Calculated properties

At the DFT (r2SCAN) level, Co<sub>i</sub> diffusion in rhombohedral AlLaO<sub>3</sub> [R-3c] (path: the lowest for long-range travel, charge 0) (remark: rough, as the host's stress is far from linear; a rival form or path lies close; depends on the cell's size; not checked against measurements) shows a pressure derivative of the migration barrier, dE_m/dP of 5.4 Å^3.
According to DFT (r2SCAN), Cl<sub>i</sub> diffusion in GaSb (path: the lowest for long-range travel, charge -1) (remark: a rival form or path lies close; not checked against measurements) has a pressure derivative of the migration barrier, dE_m/dP of -0.1 Å^3, a strain derivative of the migration barrier for biaxial strain in the (001) plane (tensile positive) of 0 meV/%, a min. dE_m/dε over orientations (uniaxial stress ∥ [110], tensile ε > 0) of -51 meV/% and a maximum strain derivative of the migration barrier over orientations, uniaxial stress along [110] (tensile strain positive) of 51 meV/%.
At the DFT (PBEsol) level, diffusion of the Ni<sub>Ta</sub>-Va<sub>Ta</sub> complex in rock salt CTa (path: the lowest for long-range travel) (remark: a rival form or path lies close; not checked against measurements) shows a pressure derivative of the migration barrier, dE_m/dP of 6.8 Å^3, a strain derivative of the migration barrier for biaxial strain in the (001) plane (tensile positive), minimum over orientations of -284 meV/%, a biaxial strain sensitivity of the activation energy for migration, (001) plane, tension positive, signed maximum over orientations of -214 meV/%, a min. dE_m/dε over orientations (uniaxial stress ∥ [100], tensile ε > 0) of -131 meV/% and a maximum strain derivative of the migration barrier over orientations, uniaxial stress along [100] (tensile strain positive) of -71 meV/%.
At the DFT (PBEsol) level, Pt<sub>i</sub> diffusion in hexagonal La<sub>2</sub>O<sub>3</sub> (path: the lowest for long-range travel within one plane, charge +2) (remark: a rival form or path lies close; not checked against measurements) shows a pressure derivative of the migration barrier, dE_m/dP of 3.4 Å^3, a strain derivative of the migration barrier for biaxial strain in the (001) plane (tensile positive) of 15 meV/%, a min. dE_m/dε over orientations (uniaxial stress ∥ [100], tensile ε > 0) of -36 meV/% and a maximum strain derivative of the migration barrier over orientations, uniaxial stress along [100] (tensile strain positive) of 46 meV/%.
At the hybrid DFT (HSE06) level, Ca migration by the interstitial mechanism in zinc-blende GaAs [F-43m] (path: the lowest for long-range travel, charge +2) (remark: the same calculation in r2SCAN missed its lab check) shows a pressure derivative of the migration barrier, dE_m/dP of 7.4 Å^3, a strain derivative of the migration barrier for biaxial strain in the (001) plane (tensile positive) of -38 meV/%, a min. dE_m/dε over orientations (uniaxial stress ∥ [110], tensile ε > 0) of -65 meV/% and a maximum strain derivative of the migration barrier over orientations, uniaxial stress along [110] (tensile strain positive) of 28 meV/%.